We ran HSE06 hybrid DFT on Cd1 F4 Ni1 in Cmmm and found that its unit-cell edge length a is 6.964 Å, its cell length b is 7.018 Å, its unit cell dimension c is 3.270 Å, its density is 5.136 g/cc, its mean distance to the closest neighbouring atom is 2.051 Å and its minimum atomic pair distance r_min is 1.988 Å.